First-principles data

r2SCAN+rVV10 run on MgIBr (C2/m, #12) finished: E_hull = 10 meV per atom, cohesion energy = 3.04 eV/atom, volumetric mass density = 4.18 g/cm3, ΔE_f with SOC = -1.445 eV/atom